First-principles data

formula; system; functional; remark; result
α-cristobalite SiO2(101) with 4.9 Si-H per nm²; etch step (*O)3SiH + HCl(g) → (*O)2SiHCl + *OH (HCl breaking the Si-O back bond), 1.63 nm² surface cell; HSE06-D3(BJ)//r2SCAN+rVV10; -; "calculated E_g of the thin slab before reaction, surface states included 8.43 eV; E_HOMO − E_vac of the slab before reaction -8.94 eV; E_LUMO (slab, before reaction, vs. vacuum) -0.51 eV; calculated thin-slab bandgap (transition state, surface states included) 7.06 eV; calculated E_g of the thin slab with adsorbed products, surface states included 7.75 eV"
bare Si(001)-2×1; reaction NH3(g) → NH2* + H* (dissociative adsorption) at facing atoms of two dimer rows (bare Si and bare Si), 2.36 nm² supercell; HSE06-D3(BJ)//r2SCAN+rVV10; "its electronic state is in doubt; its k-points omit Γ, so the gap may be too wide"; calculated electronic gap of the thin slab model with its surface states in the TS structure 0.58 eV
a-Si3N4 surface model with 4.3 NH2 sites and 4.3 NH sites per nm²; etch step (*N)3Si(NH2) + HCl(g) → (*N)2SiCl(NH2) + *NH (HCl breaking the Si-N back bond), at the Si atom initially coordinated to four N atoms at 1.72, 1.75, 1.77 and 1.77 Å, breaking the 1.77 Å bond, 1.16 nm² supercell; HSE06-D3(BJ)//r2SCAN+rVV10; "one patch of a glass that a learned potential made; one site of one small amorphous model; the surface is metastable, as it has a lower form"; "calculated E_g of the thin slab before reaction, surface states included 4.34 eV; E_HOMO − E_vac of the slab before reaction -5.17 eV; E_LUMO (slab, before reaction, vs. vacuum) -0.83 eV"